Formula; Symmetry; System; Functional; Remark; Result
IrCo; P63/mmc; (10-10) surface, 9.2 Å film; DFT (PBE); not the ground state; "mean distance to the nearest neighbour 2.556 Å; distance between the film's outermost nuclei 8.056 Å; shortest distance between two atoms 2.491 Å"
MoSeTe; P3̄m1, #164; nanosheet, 2 monolayers; PBE+D3(BJ); -; "mean distance to the nearest neighbour 2.597 Å; height between the outermost atoms 9.986 Å; mean spacing of the layers 6.409 Å"
ordered Zr₁.₅Ti₀.₅N (010) surface; Amm2, #38; 15.4 Å thick film; DFT (PBE); -; "mean distance to the nearest neighbour 2.183 Å; distance between the film's outermost nuclei 14.33 Å; shortest distance between two atoms 2.095 Å"
ordered RuGe₀.₅Si₀.₅ (100) surface; P2₁, #4; 9.6 Å thick film; DFT (PBE); -; "mean distance to the nearest neighbour 2.450 Å; distance between the film's outermost nuclei 8.157 Å; shortest distance between two atoms 2.392 Å"
In₃PAsSb (100) surface; Imm2, #44; 8.6 Å thick film; DFT-LDA; -; "mean distance to the nearest neighbour 2.583 Å; distance between the film's outermost nuclei 7.152 Å; shortest distance between two atoms 2.496 Å"
Co2GaAl2; P3m1; (11-20) surface, 8.0 Å film; DFT (PBEsol); -; "mean distance to the nearest neighbour 2.388 Å; distance between the film's outermost nuclei 6.159 Å; shortest distance between two atoms 2.356 Å"
FeTeS (010) surface; P2₁/c, #14; 8.9 Å thick film; DFT (PBE); doubtful; "mean distance to the nearest neighbour 2.306 Å; distance between the film's outermost nuclei 7.825 Å; shortest distance between two atoms 2.158 Å"
antimony selenide; Pnma, #62; nanosheet, layer count 1; PBE+D3(BJ); -; "mean distance to the nearest neighbour 2.716 Å; height between the outermost atoms 6.252 Å; lattice constant a 3.991 Å; lattice constant b 9.715 Å"